Simulation summary

Compound	Symmetry	Functional	N(EF) [per eV per atom]
ZnPdRhSc	#216	r2SCAN	0.45